Compound, Space group, System, Functional, Remark, Result
melt-quenched amorphous InGaZnO4 (quench rate 3 K/ps), -, "Ga atom (neighbours O at 1.81, 1.82, 1.88 and 1.92 Å; nearest metal Zn at 3.05 Å; 2.86 Å from the defect) at interstitial H (charge +1; as a hydroxyl; nearest metals Zn at 2.5 Å, In at 2.6 Å, Ga at 2.9 Å, Zn at 2.9 Å and Zn at 3.1 Å)", r2SCAN meta-GGA, "not checked against measurements; a learned potential made the glass; includes a lasting rearrangement of the glass; without the cell's charged background, about 0.2 eV higher per unit of positive charge; with the core hole its sign may differ", "initial-state gallium 1s core-electron binding energy minus its mean value in the film without defects 0.05 eV; initial-state contribution to the Ga 1s binding energy shift, referenced to the same atom with no defect present -0.16 eV"
the aqueous cleavage of the Si-N bond of Si(OSiH3)(NH2)2-NHSiH3 (a cluster model of silicon oxynitride) by HF with H3O⁺, -, "3 further explicit waters, etchant at 1 mol/L, its parts already together, an alternative to the lowest path found, associative path", LC-ωPBE-D3(BJ)/SMD//B3LYP-D4, this method missed its lab check; ωB97M-V's Si-N barriers are far below those from measured etch rates, activation free energy at 25 °C (largest rise from the reactants or any earlier minimum) 30.2 kJ mol⁻¹
surface reaction PO_ad → O_ad + P_ad on the Al termination of γ-TiAl(110), -, -, r2SCAN+rVV10//rev-vdW-DF2, the same calculation in rev-vdW-DF2 missed its lab check; the slab's lower magnetic state isn't used, activation energy from the adsorbed reactant 0.04 eV
(CH3)3CNH2* dissociation to CH3C(CH2)(CH3)NH2* and H* on the Ru(0001) surface with 1.9 preadsorbed EtCp ligands per nm², -, 1.59 nm² cell, rev-vdW-DF2, this method missed its lab check on clean surfaces' barriers, activation energy from the adsorbed reactant 0.71 eV
[VOF2(OH)(H2O)2](aq) ⇌ [VO2F2]⁻(aq) + 2 H2O + H⁺(aq), -, -, ωB97M-V/SMD//B3LYP-D4 with 12 explicit outer waters, this method missed its lab check; the method's mean absolute error on like measurements is 1.6 log units; a species may have a lower form, pK_a at 25 °C 0.7; standard molar Gibbs energy of reaction at 25 °C 4.2 kJ mol⁻¹
anatase TiO2, -, point defect Be(Ti), r2SCAN meta-GGA, the spin is unsure, unpaired-spin count for q = +4 2; unpaired-spin count for q = +1 1; unpaired-spin count for q = 0 0.0; unpaired-spin count for q = -2 0.0
decomposition of adsorbed cyclo[CH2CH2CHCHCH] to adsorbed cyclopentadiene and an adsorbed hydrogen atom on the Co/Si-terminated (100) face of CoSi, -, -, RPBE//rev-vdW-DF2, -, activation energy from the adsorbed reactant 1.14 eV
"aluminum and phosphorus co-doped tetragonal-phase Hf0.5Zr0.5O2 (P42/nmc), at 9.38% and 9.38% of cation sites, respectively", -, "stress-free, one quasi-random Hf13Zr13Al3P3O64 cell", DFT (PBEsol), "the same calculation in r2SCAN+rVV10 missed its lab check; the tetragonal cell is distorted, and is tetragonal only on average", "⟨ε^S⟩, static relative permittivity 26.2; lowest principal static dielectric constant at constant strain 20.3; median principal value of the static relative permittivity tensor, constant strain 27.2; largest principal static dielectric constant at fixed strain 31.2"
defect complex of an oxygen vacancy and an added sulfur atom near the a-Al2O3/a-InGaZnO4 heterointerface, -, 1.5 Å into the amorphous InGaZnO4 from interface 1, TASK, one site in one model; a metastable level in HSE06; the same calculation in HSE06 missed its lab check, thermodynamic charge-state transition energy (+2/+1) measured from the valence band top of amorphous InGaZnO4 1.45 eV
single tantalum adatom on suspended monolayer HfSe2 (1T polytype) without defects, -, "where it lands, in a periodic sheet of 48 atoms", r2SCAN+rVV10, -, E_HOMO − E_vac (atom side) -5.11 eV; LUMO energy referenced to vacuum at the atom-bearing face -4.83 eV
elementary step CH2NH2* + * → CHNH2* + H* on NbSi2(10-12) with Si termination, -, -, harmonic transition-state theory on optB88-vdW//rev-vdW-DF2, the same calculation in rev-vdW-DF2 missed its lab check on barriers; the surface itself rearranges, "decadic logarithm of the forward rate coefficient in s⁻¹ at 200 °C 2.3; decadic logarithm of the forward rate coefficient in s⁻¹ at 300 °C 4.2; decadic logarithm of the forward rate coefficient in s⁻¹ at 400 °C 5.5; log10 of the reverse rate constant in s⁻¹ at 300 °C, per site at unit coverages 5.2"
SnF4(001) surface, -, "reaction Sn(acac)3* + F* → Sn vacancy + SnF(acac)3(g) at a top Sn atom (originally bonded to 6 F), 1.65 nm² cell", RPBE//r2SCAN+rVV10, not checked against measurements; a state may be metastable; crowded by its periodic images, E_des of the etch product 0.30 eV
Si, "Fd-3m, No. 227", "under a constant hydrostatic pressure of 4 GPa, in tension along [111], other stresses relaxed, stress and strain counted from the hydrostatic state", r2SCAN meta-GGA, not checked against measurements, ideal tensile strength σ_ideal at the first Cauchy stress maximum 25.8 GPa; critical engineering strain εc at peak tensile stress 20 %
hafnon (HfSiO4), -, "point defect V(Si), charge 0, spin 1, about C1 symmetry", HSE06 hybrid DFT, "such values missed their lab check; a lower, rearranged state exists; the state is in doubt; not corrected for spin contamination", DSS 55133 MHz; spin-spin ZFS parameter abs(ESS) 291 MHz
HF-induced splitting of the Si–N bond in a water-solvated silicon nitride cluster (Si(NH2)3-NHSi(NH2)3), -, "3 further explicit waters, etchant at 1 mol/L, associative path", ωB97M-V/SMD//B3LYP-D4, this method missed its lab check, "fourth transition-state free energy with respect to infinitely separated reactants (silicon–nitrogen bond cleavage, 25 °C) -20.4 kJ mol⁻¹; Gibbs free energy of the product complex relative to the separated reactants at 25 °C -78.5 kJ mol⁻¹"
hafnium oxide HfO2, "Pca21, No. 29", point defect Cr(Hf), DD-RSH-CAM, this charge state isn't settled, minimum Cr–O interatomic distance in charge state +1 1.86 angstrom; displacement of Cr from the lattice site in charge state +1 0.31 angstrom; minimum Cr–O interatomic distance in charge state 0 1.79 angstrom; displacement of Cr from the lattice site in charge state 0 0.24 angstrom; minimum Cr–O interatomic distance in charge state -1 1.94 angstrom; displacement of Cr from the lattice site in charge state -1 0.28 angstrom